Calculated properties

DFT-PBE run on CaFeIn3Ge in Cmcm finished: E_f = -0.1 eV/atom
DFT (LDA) run on ZnCo6P4 in P-6m2, No. 187 (remark: doubtful: it includes the strain energy of another functional's geometry) finished: E_f = -0.6 eV/atom
DFT (LDA) run on MoReS4 in P-6m2 (remark: doubtful: it includes the strain energy of another functional's geometry) finished: E_f = -0.8 eV/atom
DFT-PBE run on AuLiSe in P4/mmm, No. 123 finished: E_f = -0.4 eV/atom
r2SCAN+D3(BJ) run on LuAuSSe in I4_1md, No. 109 (remark: doubtful: it includes the strain energy of another functional's geometry) finished: E_f = -1.2 eV/atom
MACE-MPA-0+D3(BJ) (machine-learned potential) run on Ba2SrSn3O9 in Cmmm, No. 65 finished: E_f = -2.5 eV/atom
MACE-MPA-0 (machine-learned potential) run on Sn4Ge3C3 in Imm2, No. 44 (remark: doubtful: it relaxed to a cell whose proportions differ from the given one's by over 8%) finished: E_f = 0.6 eV/atom
DFT-PBE run on PdAuIn8 in C222, No. 21 (remark: doubtful: it includes the strain energy of another functional's geometry) finished: E_f = -0.1 eV/atom
DFT-r2SCAN run on inverse perovskite Sc3AlC (remark: doubtful: it includes the strain energy of another functional's geometry) finished: E_f = -0.7 eV/atom
DFT-PBE run on In2GaAlS6 in Cm, No. 8 (remark: doubtful: it includes the strain energy of another functional's geometry) finished: E_f = -0.7 eV/atom
PBE+U run on KZnFeF6 in Imma, No. 74 finished: E_f = -2.8 eV/atom
PET-MAD-S 1.6 (machine-learned potential) run on Sn4S7Se in R3m finished: E_f = -0.5 eV/atom
DFT-PBEsol run on WIr3O8 in C2/m, No. 12 finished: E_f = -1.2 eV/atom
DFT-PBEsol run on AlGaBi2 in P3m1 (remark: doubtful: it includes the strain energy of another functional's geometry) finished: E_f = 0.1 eV/atom
rev-vdW-DF2 run on NiN6H12O4 in C2/m, No. 12 finished: E_f = -0.4 eV/atom
MACE-MPA-0 (machine-learned potential) run on BGaAlP3 in Imm2 finished: E_f = -0.3 eV/atom
RPBE run on TaMnCoAl in F-43m finished: E_f = -0.4 eV/atom
PET-OMat-S (machine-learned potential) run on Mn3Co in P4/mmm, No. 123 finished: E_f = 0.0 eV/atom
PBE+U run on Na4Fe3ZnF12 in Im-3m, No. 229 finished: E_f = -2.7 eV/atom
DFT-PBEsol run on Li3VTe4 in Pm-3m, No. 221 finished: E_f = 0.1 eV/atom
PBEsol+D3(BJ) run on BaHg3 in Pm-3m, No. 221 finished: E_f = -0.4 eV/atom
DFT-PBE run on SrRh3Co3As4 in P-6m2 finished: E_f = -0.4 eV/atom
PBE+U run on V4BiO10 in C2/m finished: E_f = -2.3 eV/atom
DFT-PBEsol run on Mg2Cd3S4Te in I-4m2, No. 119 finished: E_f = -0.9 eV/atom